Task: estimate the PBEsol result for W2NiB2 [Immm].
Answer: E_f -0.50 eV atom⁻¹

Q: What does LDA give for a (11-20) slab of ordered Mg0.5Cd0.5Te [R3m] (6.9 Å film)?
A: The electron affinity χ is 3.66 eV.

Q: What does r2SCAN+rVV10 give for a (110) slab of ZrNiBi [F-43m] (8.8 Å film)?
A: The work function Φ is 4.17 eV.

Q: What does vdW-DF-C09 give for Ga substituting for B in RuB2 [Pmmn] (12.5% Ga)?
A: The average DOS within approximately ±0.4 eV of the Fermi level is 0.277 states/eV per atom.

Task: estimate the HSE06 result for niobium incorporated on the tantalum sublattice (Nb_Ta) in Ta2Pt9Al [P4/mmm] (1 in 4).
Answer: substitution energy E_sub 0.26 eV

Q: What does vdW-DF3-opt1 give for litharge (PbO)?
A: The calculated widest DOS gap near the Fermi level E_F is 1.227 eV and the calculated gap between the highest occupied and lowest unoccupied levels is 1.227 eV.
Measurements on it find a band gap of 1.9 eV (tetragonal, indirect).

Task: estimate the PBEsol result for CeOBiS2 [P4/nmm].
Answer: volume per atom 21.0 Å³ per atom

Task: estimate the r2SCAN+SOC result for a (0001) slab of Nb2W3Mo4 [P-3m1] (16.6 Å film).
Answer: calculated bandgap 0.00 eV

Task: estimate the LDA result for a (110) slab of AgBO2 [I-42d] (11.5 Å film) (remark: doubtful: it includes the strain energy of another functional's geometry).
Answer: surface formation energy 0.78 J m⁻²

Q: What does r2SCAN+D3(BJ)-ATM give for a neutral boron monovacancy (V_B) (site 4 of 8) in B8PAs6Sb [Cm] (32-atom cell, from the pure elements) (remark: doubtful: it includes the strain energy of another functional's geometry)?
A: The formation energy E_f is 1.62 eV.

Task: estimate the HSE06 result for a neutral selenium monovacancy (V_Se) (next to 1 Hf and 2 Zr) in a sheet of Hf2ZrS4Se2 (27-atom cell).
Answer: electron affinity χ 4.69 eV

Q: What does r2SCANh give for silver incorporated on the zinc sublattice (Ag_Zn) (site 3 of 4) in BeZn4S3Te2 [R3m] (25% Ag) (remark: doubtful)?
A: The calculated widest DOS gap near the Fermi level E_F is 0.844 eV.

Task: estimate the vdW-DF3-opt2 result for Na2CdSiSe4 [I-42m].
Answer: electron effective mass m* 0.19 m_0

Q: What does HSE06 give for platinum incorporated on the aluminum sublattice (Pt_Al) in MgAl2O4 [I41/amd] (1 in 8) (remark: doubtful)?
A: The calculated widest DOS gap near the Fermi level E_F is 2.154 eV.

Task: estimate the optB88-vdW result for a (10-10) slab of ScPd2Ga [P63/mmc] (11.1 Å film).
Answer: work function Φ 3.94 eV

Task: estimate the PBEsol result for Mg3Y3Au2Cu [P-62m].
Answer: lowest Γ-point phonon frequency excluding acoustic modes (imaginary reported as negative) 76.63 cm^-1

Q: What does HSE06 give for La3Rh7Au2 [C2/m]?
A: The average DOS within approximately ±0.4 eV of the Fermi level is 0.492 states/eV per atom.

Q: What does HSE06 give for a (110) slab of Ca2Ru3O8 [C2/m] (9.9 Å film) (remark: doubtful)?
A: The ionization potential is 5.20 eV.

Q: What does revTPSS give for neutral antisite arsenic on the phosphorus sublattice (As_P) (site 3 of 3) in Al7P3As4 [P1] (28-atom cell, from the pure elements) (remark: doubtful: it includes the strain energy of another functional's geometry)?
A: The formation energy E_f is 0.28 eV.

Q: What does PBEsol give for a (11-20) slab of CsTlTe [P3m1] (14.9 Å film)?
A: The surface formation energy is 0.12 J m⁻².

Q: What does HSE06 give for VPd2Zn [P4/mmm]?
A: The calculated bandgap is 0.00 eV.

Q: What does HSE06 give for neutral antisite lutetium on the barium sublattice (Lu_Ba) (site 2 of 2) in Ba2LuInSe5 [P21] (36-atom cell)?
A: The calculated widest DOS gap near the Fermi level E_F is 1.972 eV and the calculated gap between the highest occupied and lowest unoccupied levels is 0.000 eV.

Q: What does r2SCAN+SOC give for a neutral gold monovacancy (V_Au) (next to 1 Au, 1 Cu and 6 Sn) in CoAu2CuSn4 [P3m1] (32-atom cell)?
A: The average DOS within approximately ±0.4 eV of the Fermi level is 0.490 states/eV per atom.

Task: estimate the PBEsol result for Ba6NO3F2 [C2/m] (remark: without LO-TO splitting).
Answer: highest optical phonon frequency at Γ 330 cm^-1

Task: estimate the HSE06 result for a (100) slab of Ta4Co5 [I4/mmm] (8.0 Å film).
Answer: calculated bandgap 0.00 eV

Task: estimate the r2SCAN result for Sc substituting for Hf (15-fold site) in Hf5Si3 [P63/mcm] (5% Sc).
Answer: average DOS within approximately ±0.4 eV of the Fermi level 0.439 states/eV per atom

Task: estimate the PBEsol result for LiSbS [P21/m].
Answer: lowest Γ-point phonon frequency excluding acoustic modes (imaginary reported as negative) 40.51 cm^-1

Task: estimate the PBEsol+D3(BJ) result for the (101) surface of K2SCl4Br2 [I4/m] (5.7 Å film) (remark: doubtful: it includes the strain energy of another functional's geometry).
Answer: surface formation energy 0.25 J m⁻²

Task: estimate the r2SCAN result for mercury incorporated on the silver sublattice (Hg_Ag) in Fr3Ag3Sb2 [R-3m] (1 in 12) (remark: doubtful).
Answer: substitution energy E_sub 0.61 eV

Q: What does PBEsol give for MgRhZn [I4/mmm]?
A: The volume per atom is 15.8 Å³ per atom.

Task: estimate the HSE06+D3 result for a 2D sheet of ordered InTe0.5Se0.5 [P-3m1] (2 layers).
Answer: cleavage energy 0.19 J m⁻²

Task: estimate the PET-OMAD-S (machine-learned potential) result for Ca5Au4In [P4/mmm].
Answer: E_f -0.70 eV atom⁻¹